DFT results

Within r2SCAN meta-GGA, Zn8Ag [I4/mmm] is found to have a density of electronic states at εF of 0.30 per eV per atom.